Computed values

Crystal & Symmetry & Method & Shear modulus [GPa] & Young's modulus [GPa] & Poisson ratio & Density [g/cm³] & Hydrostatic bulk modulus [GPa] & Universal anisotropy index \\
\hline
Ca3PtSn3Ge2 & P-62m & r2SCAN & 16.4 & 45.1 & 0.38 & 6.35 & 62.3 & 7.2 \\